Computed values

(11-20) C2 Pb1 Si1 surface (space group R3m), 8.5 Å thick film by MACE-MPA-0 (machine-learned potential) -> surface energy 0.73 J/m2
(10-10) Hf1 Zr1 surface (space group R-3m), 4.5 Å thick film by PBEsol -> surface energy 1.81 J/m2
(010) Ge2 Ni1 Pt1 surface (space group P2_1/m), 7.2 Å thick film by MACE-MPA-0 (machine-learned potential) -> surface energy 1.11 J/m2
(010) Al4 As3 Sb1 surface (space group Cm), 4.1 Å thick film by MACE-MPA-0+D3(BJ) (machine-learned potential) -> surface energy 0.78 J/m2
(0001) corundum-type In2O3 surface, 4.9 Å thick film by PBEsol -> surface energy 1.25 J/m2
(111) Mg3 P2 surface (space group Pn-3m), 13.8 Å thick film by r2SCAN -> surface energy 0.48 J/m2
(100) B2 Fe1 Ni1 surface (space group Pmn2_1), 7.7 Å thick film by r2SCAN (remark: doubtful: it includes the strain energy of another functional's geometry) -> surface energy 3.23 J/m2
(0001) α-quartz SiO2 surface, 5.5 Å thick film by PET-OMAD-S (machine-learned potential) -> surface energy 2.35 J/m2; vs measured: SiO2 (quartz, P3121): mean surface energy 0.78 J/m² (powder)
(11-20) Pt1 Ru1 surface (space group P-6m2), 5.5 Å thick film by LDA (remark: doubtful: it includes the strain energy of another functional's geometry) -> surface energy 2.91 J/m2
FeB4 (space group Pnnm), (010) surface, 7.9 Å film by WC (remark: doubtful: it includes the strain energy of another functional's geometry) -> surface energy 3.89 J/m2
(001) beta-ZrSi surface, 13.1 Å thick film by PBE (remark: doubtful: it includes the strain energy of another functional's geometry) -> surface energy 1.77 J/m2
(100) Al2 Ga1 Pt1 Ru2 surface (space group Cmmm), 6.4 Å thick film by PBE -> surface energy 1.93 J/m2